m-hafnium dioxide, In incorporated on the Hf sublattice neighboring an O vacancy (In_Hf–V_O), charge state -1, at the O site coordinated by 3 Hf at 2.04–2.14 Å | r2SCAN (remark: such values missed their lab check) | oxygen 1s initial-state chemical shift in binding energy, referenced to the perfect lattice, for the atom with the 2nd highest value among 3 distinct kinds lying 3.0 Å from the centre of the defect: -0.01 eV | initial-state O 1s core-level binding-energy shift relative to the perfect crystal (single atom 3.0 Å from the defect center, highest value among 3 inequivalent sites at that distance): 0.13 eV | initial-state shift in O 1s core-electron binding energy (ΔCEBE) from its perfect-crystal value, for a single atom 3.1 Å from the defect center: -0.07 eV | oxygen 1s initial-state core-level shift (CLS) in binding energy with respect to the pristine crystal, for the one atom with the lower value among 2 inequivalent types 3.6 Å from the center of the defect: -0.89 eV | initial-state O 1s core-level binding energy shift relative to the pristine crystal for an atom 3.6 Å from the defect center (higher value of 2 inequivalent site types at that distance): -0.82 eV | initial-state shift in O 1s core-electron binding energy (ΔCEBE) from its perfect-crystal value, for a single atom 3.7 Å from the defect center: -0.05 eV
BLuNi₄ (P6/mmm), after r2SCAN structural relaxation | HSE06 | ⟨v_F⟩: 6.20 ×10⁵ m/s
H adatom defect in free-standing monolayer MoSe₂ (2H phase) | rev-vdW-DF2 (remark: the same atoms are lower as another defect; not checked against measurements) | E_f(q = 0), H₂ gas reference: 1.76 eV
β-gallia, H interstitial neighboring a native O interstitial (Hᵢ–Oᵢ), most stable configuration of each charge state | DD-r2SCAN (remark: not checked against measurements) | min eig(P_ij), elastic dipole tensor, q = +1, E_F − E_VBM = 0 (positive for expansion): 8.3 eV | middle eigenvalue of the elastic dipole tensor, charge state +1, E_F at the valence band maximum (positive for lattice expansion): 11.8 eV | largest eigenvalue of the defect force-dipole tensor at charge +1, with the Fermi level at the valence band edge (positive when the defect expands the lattice): 20.0 eV
interstitial H at the coincidence interface of NiAl(110) with two sheets of graphene, one solute atom per 1.04 nm², matched at 9:20 surface cells, rotated by 30°, graphene strained by 0.8% and -1.2% | r2SCAN+rVV10 (remark: the same calculation in r2SCAN missed its lab check; an idealized interface, with no sites tried inside the graphene) | Rice-Wang strengthening energy per solute atom (negative if embrittling) with the solute on the graphene fracture surface: 1.98 eV | change in the work of separation per area (solute on the graphene fracture surface): 0.31 J/m²
O dangling bond (backed by one Si) with added H near the interface of SiO2 on Si(001) (model 2), 3.8 Å deep in a-SiO₂, measured from interface 2 | r2SCAN (remark: one site in one model; this method missed its lab check) | O-H bond distance, charge state 0: 0.963 angstrom | ν̃_harm(O-H), charge state 0: 3749 cm⁻¹ | anharmonic O-H stretch LVM frequency, charge state 0: 3547 cm⁻¹ | harmonic O-D bond-stretching wavenumber, charge state q = 0: 2729 cm⁻¹ | O-D local vibrational mode (LVM) frequency with anharmonic correction, charge state 0: 2622 cm⁻¹
gas-phase dissociation PhOMe → C7H7O (SMILES [CH2]Oc1ccccc1) + H, parent molecule: anisole | B2GP-PLYP-D3(BJ)//ωB97X-D3(BJ) (remark: not checked against measurements) | bond dissociation energy D_0: 4.05 eV
pair of neutral S and Mn atoms in vacuum, lowest-lying state found, classical elastic scattering, repulsive part of the interaction, vs. relative kinetic energy | scalar-relativistic CCSD(T) (remark: not checked against measurements) | cross section for momentum transfer at an energy of 100 eV: 3.02 Å² | cross section for momentum transfer at an energy of 300 eV: 1.81 Å² | cross section for momentum transfer at an energy of 1000 eV: 0.900 Å² | cross section for momentum transfer at an energy of 3000 eV: 0.413 Å²
gaseous BEt2⁻, singlet, anion of: diethylboron | ωB97X-D3(BJ) | q_Hirshfeld(B): -0.33 e | Hirshfeld charge on each ethyl group: -0.33 e
ordered Sc₀.₁₂₅Al₀.₈₇₅N (Cm), Ti incorporated on the Sc sublattice (Ti_Sc), ordered phase of the alloy | G0W0@r2SCAN + r2SCAN relaxation energies (remark: less sure for a partly filled d or f shell; the host's gap may be too narrow; not converged with the cell's size; not checked against measurements) | (0/+1) charge transition level above the VBM: 4.28 eV
2H-molybdenum(IV) sulfide, Er incorporated on the Mo sublattice (Er_Mo) | r2SCAN+rVV10 with HSE06 band edges (remark: the carriers may be the host's own; such peaks were too low in GaN; this method missed its lab check on levels) | peak photon energy emitted if electron capture by the 0 charge state is radiative: 1.30 eV
amorphous InGaZnO_x (In/Ga/Zn molar ratio 4/1/1), O atom (bonded to 2 In, 1 Ga and 1 Zn; 3.50 Å from the defect) at interstitial H (charge -1; as a hydroxyl; nearest metals In at 2.3 Å, Zn at 2.4 Å, In at 2.6 Å, In at 2.7 Å and In at 3.4 Å) | r2SCAN (remark: such values missed their lab check; a learned potential made the glass; it may ionize in a larger cell; metals trap two of the electrons, and in HSE06 such forms are almost never as stable as charge +1; includes a lasting rearrangement of the glass) | C_Q(¹⁷O): -2.75 MHz | electric field gradient asymmetry parameter: 0.29